| crystal | symmetry | case | functional | remark | result |
|---|---|---|---|---|---|
| ZrTiSSe3 | Pm | uniaxial strain ∥ [001]: +1.5% | DFT (r2SCAN) | doubtful: the gap is so narrow that the bands may be crossed or inverted | calculated smallest direct gap 0.316 eV |
| AgLi2LaBi2 intermetallic | P-3m1 | - | TASK | - | calculated smallest direct gap 1.016 eV |
| KNa2AsO4 | I222 | on the lattice of KAg2AsO4 | HSE12s | - | calculated smallest direct gap 5.950 eV |
| Mg2PbZnTe4 | Pm | - | hybrid DFT (HSE06) | - | calculated smallest direct gap 2.122 eV; median energy of the optical transitions 4.864 eV |
| Bi3InS2Te4 | R3m | - | HSE06+D3(BJ) | - | calculated smallest direct gap 0.774 eV |
| InSb3S2Se2Te2 | Cm | - | HSE06+D3(BJ) | - | calculated smallest direct gap 0.580 eV |
| Na2CAs2 | I4/mmm | - | hybrid DFT (HSE06) | - | calculated smallest direct gap 1.377 eV; median energy of the optical transitions 2.790 eV |
| TiPtS4 | P-3m1 | - | DFT (PBEsol) | doubtful: the gap is so narrow that the bands may be crossed or inverted | calculated smallest direct gap 0.325 eV |
| Sn2S3Se | P-1 | (001) plane strained biaxially by -2.4% | rev-vdW-DF2 | - | calculated smallest direct gap 0.450 eV |
| GaAlPAs | Pmm2 | (001) plane strained biaxially by -3%, remaining dimensions unchanged | sX-LDA | - | calculated smallest direct gap 1.767 eV |
| C13H12N2O2 | P-1 | - | HSE06+D3(BJ) | - | calculated smallest direct gap 3.562 eV |
| CTe2 | R-3c | at 1 GPa | Hartree-Fock | - | calculated smallest direct gap 6.261 eV |